Simulation summary

- YNi2Cu4, (101) slab, approximately 8 Å thick, indexed in the ordered unit cell, with Au on the outermost Cu sites: DFT (r2SCAN) WF 4.87 eV
- Zn2In2S5 (R3m), two-dimensional crystal, number of layers: 1: BEEF-vdW (remark: doubtful) WF 4.23 eV
- (110)-oriented Y4IrAg3 surface (P4/mmm), 12.4 Å thin film: DFT (r2SCAN) WF 3.37 eV
- (010)-oriented Mg2ScSn3 surface (Cmmm), 7.1 Å thin film: DFT (r2SCAN) (remark: doubtful) WF 3.97 eV
- (11-20)-oriented thorium disilicide surface (P6/mmm), 12.3 Å thin film: hybrid DFT (HSE06) WF 3.63 eV
- (001)-oriented IrSbAs surface (P21/c), 11.7 Å thin film: DFT (LDA) WF 4.87 eV
- Hf4CuZn (P4/mcc), (101) surface, 5.9 Å film: BEEF-vdW WF 3.90 eV
- ditungsten trinitride (P63/mmc), two-dimensional crystal, 3-layer stack: vdW-DF3-opt2 WF 7.24 eV
- (001)-oriented Fe3Co2 surface (I4/mmm), 21.1 Å thin film: BEEF-vdW WF 4.18 eV
- (100)-oriented Ba6Mg2In surface (Fmmm), 12.1 Å thin film: DFT (r2SCAN) WF 2.49 eV
- (100)-oriented Ni5Zn2As surface (I4/mmm), 3.6 Å thin film: r2SCAN+rVV10 WF 4.75 eV
- (10-10)-oriented BaRh2In surface (P63/mmc), 8.0 Å thin film: DFT (PBEsol) WF 3.16 eV
- Sc5GeSe5 (C2/m), (100) surface, 11.4 Å film: DFT (r2SCAN) WF 3.76 eV
- (100)-oriented MgLaGa2Al surface (I-4m2), 6.5 Å thin film: DFT (PBEsol) WF 4.06 eV
- (110)-oriented Mg3Ir2Ag surface (P4/mmm), 4.5 Å thin film: DFT (PBEsol) WF 3.43 eV
- (110)-oriented V2WRh surface (P4/mmm), 6.4 Å thin film: hybrid DFT (HSE06) WF 4.61 eV